Calculated properties

Crystal & Symmetry & System & Method & Remark & Result \\
\hline
Si–N bond cleavage in Si(NHSiH$_3$)$_2$F-NHSiH$_3$ (silicon nitride cluster model) via acid hydrolysis with aqueous H$_3$O⁺ & - & 3 further explicit waters, etchant at 1 mol/L, associative path & ωB97M-V/SMD//B3LYP-D4 & this method missed its lab check & ΔE(TS3, H transfer) relative to isolated reactants -53.1 kJ mol⁻¹; ΔE(INT4, adduct) vs. separated reactants -74.8 kJ mol⁻¹ \\
amorphous HfO2 on amorphous SiO2 & - & O atom (bonded to 1 O at 1.45 Å, 1 Si at 1.75 Å and 1 Hf at 2.33 Å; bonded to the added O; 1.7 Å into the amorphous SiO2 from the interface) at interstitial O (charge 0; 2.2 Å into the amorphous SiO2 from the interface) in a stack & PBEsol ΔSCF on HSE06 geometries & atoms' shifts narrowly missed their lab check; one small model of the interface; a final state kept from drawing electrons into an empty level; includes this model's interface dipole & O 1s chemical shift from the average binding energy in the bulk-like region of the amorphous HfO$_2$ in the absence of the defect 3.49 eV; initial-state O 1s CLS vs. the mean line of the defect-free a-HfO$_2$ interior 2.85 eV; core-hole relaxation contribution to the O 1s chemical shift vs. the defect-free a-HfO$_2$ interior average 0.64 eV \\
monoclinic HfO2 & P21/c & Ba on Hf's site next to Zr on Hf's site, charge -1, spin 1/2, about C1 symmetry, nucleus: O with 3 Hf at 2.05 to 2.12 Å, 2.66 Å from the atom with the most spin & DFT-HSE06 & this charge is never the stable one & N$_p$↑ − N$_p$↓ in the atom's PAW sphere 0.019 electrons \\
amorphous In-Ga-Zn oxide (In:Ga:Zn = 3:1:1) & - & O atom (bonded to 4 In; 2.86 Å from the defect) at interstitial H (charge +1; as a hydroxyl; nearest metals In at 2.3 Å, In at 2.6 Å, In at 2.7 Å, In at 2.9 Å and In at 3.3 Å) & LAK on r2SCAN geometries & such values missed their lab check; a learned potential made the glass; includes a lasting rearrangement of the glass; the sign means little, as η is near 1 & nuclear quadrupole coupling constant C_Q of ¹⁷O 2.01 MHz \\
pristine Si(001)(2×1) & - & band of the antisymmetric stretch of H bonded to Si and Sn (one mode per cell) at the reacting site after the step SnH4(g) → SnH3* + H* (at neighbouring atoms of two dimers in one row (bare Si and bare Ge)), 2.4 nm² cell & rev-vdW-DF2 & the product may have lower forms & harmonic frequency ω 1341 1/cm \\
Ni(111) with an adatom & - & reaction NiCl2(py)* → NiCl2(py)(g) (py = pyridine) at the added Ni atom (originally bonded to 3 Ni), 1.30 nm² cell & RPBE//r2SCAN+rVV10 & not checked against measurements; a state may be metastable & E$_{des}$ of the etch product 0.80 eV \\
As at the coincidence interface of Mo(001) with TiN(001) & - & substituting for Mo 2.6 Å from the interface plane, one solute atom per 0.79 nm², matched at 8:9 surface cells, rotated by 45°, TiN strained by -0.7% and -0.7% & DFT-r2SCAN & not checked against measurements; an idealized interface, with no sites tried inside the TiN & segregation energy ΔE$_{seg}$ from a bulk Mo substitutional site (negative if bound) -0.92 eV \\
elementary step *MoCl$_5$ → *MoCl$_4$ + *Cl on tetragonal-phase MoSi$_2$(110) with mixed Mo/Si termination & - & - & r2SCAN+rVV10//rev-vdW-DF2 & the same calculation in rev-vdW-DF2 missed its lab check & activation energy (E$_a$) relative to the adsorbed reactant state 0.41 eV; transition-state energy relative to the gas-phase reactant -5.63 eV \\
aluminum nitride & - & Ag-on-Al substitution, charge +1, 3 unpaired electrons, no free-carrier scattering, 1e20 defects/cm³ & PBEsol (partly with r2SCAN force constants) + T-matrix and Boltzmann transport & the same calculation in r2SCAN missed its lab check on dopants that give free carriers; leaves out scattering by the defect's spin or reorientation; from a small supercell, whose images affect the defect strongly & mode-averaged phonon scattering rate at 2 THz due solely to defect-induced mass disorder 1.7 ns⁻¹; mode-averaged phonon scattering rate at 3 THz due solely to defect-induced mass disorder 15 ns⁻¹; mode-averaged phonon scattering rate at 4 THz due solely to defect-induced mass disorder 130 ns⁻¹; mode-averaged phonon scattering rate at 6 THz due solely to defect-induced mass disorder 120 ns⁻¹; mode-averaged phonon scattering rate at 8 THz due solely to defect-induced mass disorder 65 ns⁻¹; mode-averaged phonon scattering rate at 12 THz due solely to defect-induced mass disorder 63 ns⁻¹ \\
amorphous 2:1:3 indium-gallium-zinc oxide & - & Zn atom (bonded to 4 O; 3.68 Å from the defect) at an O vacancy holding one H (charge +1; as H on metal; the missing O was bonded to 4 In; nearest metals In at 2.1 Å, In at 2.2 Å, In at 2.4 Å, In at 2.7 Å and Zn at 3.0 Å) & LAK on r2SCAN geometries & such values missed their lab check; a learned potential made the glass & ⁶⁷Zn C_Q 19.8 MHz \\
BAs (F-43m) with Te replacing 1.56% of the As atoms (5.7×10²⁰ cm⁻³) & - & periodic array of neutral dopants, at the undoped r2SCAN lattice, no spin-orbit coupling & LAK on r2SCAN geometries & not checked against measurements & E$_F$ − E$_C$ (undoped host with the same number of electrons in jellium) 0.192 eV \\
the reaction HCOOH* + F* → HCOO* + HF* on Pt(111) & - & - & optB88-vdW//rev-vdW-DF2 & the same calculation in rev-vdW-DF2 missed its lab check; a lower minimum lies just before the saddle; the top lies below the separated reactants or products & E$_a$ relative to separately adsorbed reactants -0.35 eV \\